harmonic transition-state theory on RPBE//rev-vdW-DF2 run on reaction cyclo[C(CHCH2)CHCHCHCH]* → cyclo[C(CCH2)CHCHCHCH]* + H* on Ni-terminated δ-Ni2Si(100) (axes b < a < c) precovered with 15.3 Si per nm², periodic surface cell of 1.05 square nanometres (remark: the surface itself rearranges; the barrier may be too high, as the path starts above the reactants' lowest state) finished: log10 of the reverse rate coefficient in s⁻¹ per surface site at 300 °C, for unit coverages of the reacting species = 2.8
ωB97M-V//r²SCAN+rVV10 run on InMe3 adsorbed on fluorinated wurtzite ZnO(0001), with 5.6 bridging F per nm², coverage 0.92 per nm², reacted: split into InC2H6 (on F) and CH3 (on Zn), 1 In-C bond opened (remark: not checked against measurements; the slab has an unscreened polarization field; other products may be lower) finished: E_ads for reactive adsorption from the gas phase (negative if exothermic) = -1.98 eV
optB88-vdW//rev-vdW-DF2 run on reaction Ru(chd)(CO)3* → Ru(CO)3* + chd* on Ru(10-15) precovered with 5.9 CO per nm², 1.69 nm² cell, chd: 1,3-cyclohexadiene (remark: the same calculation in rev-vdW-DF2 missed its lab check on clean surfaces' barriers; the barrier may be far too high, as the path may not begin at the reactant's lowest pose; DFT didn't follow the whole path) finished: activation energy from the adsorbed reactant = 1.38 eV
RPBE//r²SCAN+rVV10 run on diamond(111) fully terminated by H, one per top-layer C atom, etch step (*C)2CH2 + H(g) → (*C)CH3 + *C• (H• breaking the C-C back bond; once the site has reacted with 1 H2), in-plane supercell area: 0.88 nm2 (remark: r2SCAN+rVV10 missed its lab check on barriers; its electronic state is in doubt; semilocal DFT tends to lower or remove radicals' barriers) finished: activation barrier in the reverse direction = 2.28 eV